| compound | case | method | remark | energy of the transition state less that on the clean surface, both relative to the gas [eV] |
|---|---|---|---|---|
| step Ru(acac)2(CO)₂* → Ru(CH₃C(O)CHC(CH₂)O)(acac)(CO)₂* + H* on the (0001) face of ruthenium precovered by 15.7 Zn atoms per nm² | 1.59 nm² cell, acac: acetylacetonate | rev-vdW-DF2 | this method missed its lab check on clean surfaces' barriers; it binds differently on the clean surface | 3.93 |
| Mo(CH₂CHCHCH₂)₃* → Mo(CH₂CHCHCH₂)₂(CH₂CHCCH₂)* + H* on Mo(110) precovered with 1.7 CH₂CHCHCH₂/nm² | supercell area of 1.75 nm² | r2SCAN+rVV10//rev-vdW-DF2 | the same calculation in rev-vdW-DF2 missed its lab check on clean surfaces' barriers; the clean surface was searched harder than the layer | 2.72 |